LiPd2Tl [I4/mmm], neutral Pd vacancy; r2SCAN with the RPA's correction; RPA-corrected palladium vacancy formation energy: 1.27 eV
CsCl-type CaPd [Pm-3m, No. 221], neutral v(Pd) defect; r2SCAN with the RPA's correction; RPA-corrected palladium vacancy formation energy: 1.25 eV